hydroxylated monoclinic HfO2(-111), with 2.3 terminal OH and 2.3 bridging OH per nm², surface O atom (bonded to Mo of the adsorbate; accepting an H bond from O; 1.4 Å above the adsorbate-free surface's top heavy atom) beside the adsorbed product of the step O-H* + MoF6 → O-MoF5* + HF, coverage 0.76 per nm² by r2SCAN ΔSCF on r2SCAN+rVV10 geometries (remark: its lab check passed, but had no case like this; the product may have lower forms) → initial-state O 1s chemical shift referenced to the substrate signal 1.80 eV
polar orthorhombic (Pca21) ZrO2 with Si on 6.25% of the cation sites, with the dopants filling adjacent cation planes in turn, normal to the polar phase's b axis, stress-free, Zr30Si2O64 cell by r2SCAN+rVV10 (remark: not checked against measurements) → mean electronic dielectric constant 4.95
gas-phase reaction Mo(MeCp)(CO)(NO) + cyclo[NHSiH2NHSiH2] → MoH(cyclo[NSiH2NHSiH2])(MeCp)(CO)(NO), second reactant: a molecular model of a silazane ring of two Si; surface modeled: silicon nitride by PW6B95-D3(BJ)//ωB97X-D3(BJ) (remark: not checked against measurements; a structure keeps a stray imaginary mode) → enthalpy change of the reaction at 298 K -79.7 kJ/mol
Al2O3(0001) (α phase, clean surface), ordered monolayer of the carboxylic acid C13H10O2 (R-COOH → RCOO* + H*, R = biphenyl-4-yl, H* on a surface anion), 3.41 molecules/nm², 2 per cell by rev-vdW-DF2 (remark: not checked against measurements) → reaction energy per molecule relative to the uncoated surface and gas-phase molecules (negative = favorable) -2.95 eV, areal reaction energy ΔE/A (uncoated surface and gas as reference, ΔE < 0 favorable) -10.0 eV/nm²
W at the coincidence interface of Ru(0001) with bcc Ta(110), substituting on the most compressed Ru site, one solute atom per 0.76 nm², matched at 6:5 surface cells, rotated by 19.5°, Ta strained by 0.2% and -1.8% by r2SCAN (remark: not checked against measurements; an idealized interface, with no sites tried inside the Ta) → segregation energy relative to a substitutional site in bulk Ru (negative = favorable segregation) 0.03 eV
amorphous 1:4:1 indium-gallium-zinc oxide, Ga atom (bonded to 6 O; 3.71 Å from the defect) at an O vacancy holding one H (charge +1; as H on metal; the missing O was bonded to 3 Ga; nearest metals Ga at 1.8 Å, Ga at 2.0 Å, Ga at 2.2 Å, Ga at 3.1 Å and Zn at 3.1 Å) by r2SCAN (remark: such values missed their lab check; a learned potential made the glass) → ⁷¹Ga quadrupole coupling constant (C_Q) 4.5 MHz, EFG tensor asymmetry 0.63
hexagonal La2O3 in No. 164, manganese atom occupying a lanthanum lattice site (Mn_La), total magnetic moment 3 μB for q = +1 and 4 μB for q = 0, metastable configuration at q = 0 by HSE06 (remark: one charge is never the lowest (negative U); the host also self-traps holes; from an extrapolated curve; such barriers missed their lab check, and real ones can be far lower) → classical barrier for hole capture at charge state 0 (configuration-coordinate diagram) 0.01 eV
β-Ga2O3 in C2/m, C on O's site, on the O site with 3 Ga neighbours at a mean 1.91 Å, net spin 1 μB at charge +3 and 0 μB at charge +2, in a metastable form at charge +2 by HISS (remark: it has rearranged away from the named sites; one charge is never the lowest (negative U); the host also self-traps holes; such values missed their lab check) → vertical emission energy for recombination of a valence band hole with the defect in charge state +2 1.49 eV, vertical photoionization energy for hole emission from charge state +3 5.16 eV
adsorbate-free Cu(111) paired with beta-Si3N4(0001) having 6.0 OH and 6.0 NH per square nanometre, initial uptake of Hf(NO3)4 with no inhibitor, 10 Pa precursor partial pressure by transition-state theory on rev-vdW-DF2//r2SCAN+rVV10 (no better than guessing on published processes) (remark: this method missed its lab check on sticking probabilities; first steps on ideal surfaces, not a film's selectivity; the slab has a lower form; this approach missed its lab check on selectivity; uptake on Cu(111) may be too high; uptake on hydroxylated Si3N4 may be too high) → orders of magnitude in uptake-rate ratio, Cu(111) over hydroxylated Si3N4, at 250 °C 3.1, orders of magnitude in uptake-rate ratio, Cu(111) over hydroxylated Si3N4, at 350 °C 3.7
MeCp adsorbed on Sc/Si-terminated ScSi(010) (axes c < a < b) by RPBE//rev-vdW-DF2 (remark: the same calculation in rev-vdW-DF2 missed its lab check) → formation energy referenced to gas-phase CH4 and H2 6.03 eV
Si4O5N2 in the amorphous state, one CH4 molecule, transition state at the bottleneck of one cell, in a ring of 8 Si, 3 N and 5 O atoms, centered 1.9 Å from the nearest atom of the unperturbed glass, shortest contact H–O 2.10 Å by r2SCAN+rVV10 (remark: a learned potential made the glass) → highest harmonic frequency of the guest (host atoms fixed) 3450 1/cm, 2nd highest harmonic frequency of the guest (host atoms fixed) 3200 1/cm, ω_harm of the guest (3rd highest mode, fixed host) 3140 1/cm, 4th highest harmonic eigenfrequency of the guest with the glass immobilised 3050 1/cm, 5th highest harmonic eigenfrequency of the guest with the glass immobilised 1550 1/cm, 6th highest harmonic eigenfrequency of the guest with the glass immobilised 1540 1/cm
NH3 on the siloxane-terminated α-quartz SiO2(0001) surface, adsorbed without dissociation, 0.70/nm² by HSE06-D3//r2SCAN+rVV10 (remark: not checked against measurements) → ΔE_ads (negative means binding) -0.19 eV